Calculated properties

| crystal | space group | system | theory | remark | formation enthalpy [eV] |
|---|---|---|---|---|---|
| CHf2Ru6 | Fm-3m | neutral ruthenium-on-hafnium antisite, pure-element reservoirs, 36-atom supercell | HSE06 | doubtful: it includes the strain energy of another functional's geometry | 2.63 |
| Cd2Hg2SSe3 | R3m | neutral Se-on-S antisite, 32-atom cell, from the pure elements | LDA | doubtful: it includes the strain energy of another functional's geometry | 0.09 |
| CrF6Tl | R-3 | neutral interstitial xenon atom, pure-element reservoirs, 32-atom supercell | PBEsol | - | 3.46 |
| Hf3Si2 | P4/mbm | neutral hafnium vacancy defect (6-fold site), hafnium-rich, 30 atoms/cell | r2SCAN+SOC | doubtful: it includes the strain energy of another functional's geometry | 4.10 |
| Hf2Pd9Zr | P4/mmm | neutral zirconium-on-palladium antisite (site 3 of 4), pure-element reservoirs, 24-atom supercell | PET-MAD-S 1.6 (machine-learned potential) | - | 2.35 |
| As3CsMg4 | P4/mmm | neutral cesium vacancy defect, pure-element reservoirs, 32-atom supercell | HSE06 | doubtful: it includes the strain energy of another functional's geometry | 3.35 |
| Cu2GeS2Se2Zn | Fmm2 | neutral germanium vacancy defect, pure-element reservoirs, 32-atom supercell | LDA | doubtful: it includes the strain energy of another functional's geometry | 2.88 |
| Ba3In5 | P6_3/mmc | neutral indium vacancy defect (10-fold site), barium-rich, 32 atoms/cell | MACE-MPA-0 (machine-learned potential) | - | 0.54 |
| Br6InScTl2 | R3 | neutral scandium-on-thallium antisite (site 2 of 2), pure-element reservoirs, 30-atom supercell | SOGGA11 | doubtful: it includes the strain energy of another functional's geometry | -0.11 |
| Ba2Au4Ga3Sn | P-4m2 | neutral Ba vacancy, 30-atom cell, from the pure elements | HSE06 | doubtful: it includes the strain energy of another functional's geometry | 3.22 |
| CaH4KRb | I4mm | neutral potassium vacancy defect, pure-element reservoirs, 35-atom supercell | PBEsol | - | 3.24 |
| TaPt2S2Se4 | P3m1 | neutral Se vacancy (site 1 of 4), 36-atom cell, from the pure elements | LDA | doubtful: it includes the strain energy of another functional's geometry | 1.85 |
| Al4C3NTi8 | P2/m | neutral aluminum vacancy defect (site 2 of 2), pure-element reservoirs, 32-atom supercell | SCAN+rVV10 | doubtful: it includes the strain energy of another functional's geometry | 3.42 |
| Ca2InGaN2 | P4mm | neutral Ga-on-N antisite (next to 1 Ga), 24-atom cell, from the pure elements | r2SCAN | doubtful | 4.34 |
| ordered CdSe0.75Te0.25 | P-4m2 | neutral tellurium-on-selenium antisite (site 2 of 2), pure-element reservoirs, 32-atom supercell | HSE06 | - | 0.42 |
| Pb6SrY | Fm-3m | neutral strontium vacancy defect, pure-element reservoirs, 32-atom supercell | LAK | doubtful: it includes the strain energy of another functional's geometry | 1.24 |
| C3Nb3TaV2 | P3m1 | neutral carbon vacancy defect (next to 3 Ta and 3 V), pure-element reservoirs, 36-atom supercell | MACE-MPA-0 (machine-learned potential) | - | 2.57 |
| MgVF6 | R-3 | neutral F interstitial, 32-atom cell, from the pure elements | optB88-vdW | doubtful: it includes the strain energy of another functional's geometry | -1.02 |
| ZrTiGeSi3 | C2221 | neutral Si vacancy (14-fold site), 36-atom cell, from the pure elements | HSE06 | doubtful: it includes the strain energy of another functional's geometry | 2.40 |
| Ta2Co3Au2 | R-3m | neutral Au vacancy, 28-atom cell, from the pure elements | PET-OMat-S (machine-learned potential) | - | 1.74 |
| ScTi3 | Pmmn | neutral titanium vacancy defect (site 1 of 2), titanium-rich, 32 atoms/cell | r2SCAN+D3(BJ)-ATM | - | 2.52 |
| K2PdSe2 | Immm | neutral selenium vacancy defect, pure-element reservoirs, 35-atom supercell | r2SCAN | - | 2.70 |
| CuSiY | P4/nmm | neutral silicon vacancy defect, pure-element reservoirs, 24-atom supercell | r2SCAN+SOC | - | 2.96 |
| C3GeSi | Cm | neutral carbon vacancy defect (next to 3 C), pure-element reservoirs, 50-atom supercell | PBEsol | - | 2.17 |